Simulation summary

r2SCAN+rVV10 predicts that a Si interstitial (Si_i) in galena (PbS) (Fm-3m) has a Bader charge of the Si atom (defect charge +4) of 2.66 e and a Bader charge of the Si atom (defect charge +2) of 1.93 e.
r2SCAN+rVV10 predicts that a Si interstitial (Si_i) in GeAsSe (Pnna) has a Bader charge of the Si atom (defect charge -1) of 1.11 e and a Bader charge of the Si atom (defect charge -2) of 1.23 e.